DFT results

According to PET-OMat-S (machine-learned potential), orthorhombic Ti₃Pt₂NiSi₃ (Imm2) has a V/N of 16 Å³ per atom.
At the r²SCAN level, tetragonal HfTiAg (P4/mmm) shows a V/N of 19 Å³ per atom.
According to GGA-PBEsol, LiYbAg2Sb2 (P-3m1) (-3% biaxial strain in the (0001) plane) has a V/N of 21 Å³ per atom.
At the SG4 level, tetragonal RbPbCl₃ (I4/mcm) shows a V/N of 34 Å³ per atom.